crystal; case; method; minimum energy found with respect to the nearest pair for charge -2 and defect–defect distance 3.85 Å [eV]; minimum energy found with respect to the nearest pair for charge -2 and defect–defect distance 4.52 Å [eV]; minimum energy found with respect to the nearest pair for charge -2 and defect–defect distance 5.45 Å [eV]
elemental silicon; Ga-Ga pair (GaSi–GaSi); r²SCAN; -0.25; -0.34; -0.37